Simulation summary

low-density amorphous InGaZnO4 (5.53 g/cm³), O atom (bonded to 2 In and 1 Ga; to 2 In and 2 Ga without the defect; 2.57 Å from the defect) at an O vacancy holding one H (charge +1; as H on metal; the missing O was bonded to 1 In and 2 Ga; nearest metals Ga at 1.8 Å, Ga at 1.8 Å, In at 2.2 Å, Zn at 3.4 Å and In at 3.4 Å) | HSE06 on r²SCAN geometries (remark: such values missed their lab check; a learned potential made the glass) | C_Q (e²qQ/h) of ¹⁷O 5.53 MHz